Simulation summary

* the reaction CH3N(CH)NH2* → CH3NCH* + NH2* on Ru(0001): harmonic transition-state theory on r²SCAN+rVV10//rev-vdW-DF2 (remark: the same calculation in rev-vdW-DF2 missed its lab check on barriers) lg(k_fwd/s⁻¹) at 200 °C 10.7, lg(k_fwd/s⁻¹) at 300 °C 11.2, lg(k_fwd/s⁻¹) at 400 °C 11.6, log10 of the reverse reaction rate per site in s⁻¹ at unit coverages and 300 °C -5.5
* SiO(a) → O(a) + Si(a) dissociation step on the Mo(321) facet: harmonic transition-state theory on optB88-vdW//rev-vdW-DF2 (remark: the same calculation in rev-vdW-DF2 missed its lab check on barriers; the barrier may be too low, as DFT didn't follow the whole path) lg(k_fwd/s⁻¹) at 200 °C 8.6, lg(k_fwd/s⁻¹) at 300 °C 9.4, lg(k_fwd/s⁻¹) at 400 °C 9.9, log10 of the reverse reaction rate per site in s⁻¹ at unit coverages and 300 °C 5.6, log10 of the reaction probability per gas-surface collision at 300 °C 0.0
* CF2(ads) → CF(ads) + F(ads) on the Rh(111) surface: harmonic transition-state theory on r²SCAN+rVV10//rev-vdW-DF2 (remark: the same calculation in rev-vdW-DF2 missed its lab check on barriers; the slab's lower magnetic state isn't used) lg(k_fwd/s⁻¹) at 200 °C 9.0, lg(k_fwd/s⁻¹) at 300 °C 9.7, lg(k_fwd/s⁻¹) at 400 °C 10.1, log10 of the reverse reaction rate per site in s⁻¹ at unit coverages and 300 °C 2.0
* the reaction C2H4* → 2 CH2* on Si-terminated tetragonal WSi2(112): harmonic transition-state theory on RPBE//rev-vdW-DF2 lg(k_fwd/s⁻¹) at 200 °C -4.7, lg(k_fwd/s⁻¹) at 300 °C -1.5, lg(k_fwd/s⁻¹) at 400 °C 0.8, log10 of the reaction probability per gas-surface collision at 300 °C -12.3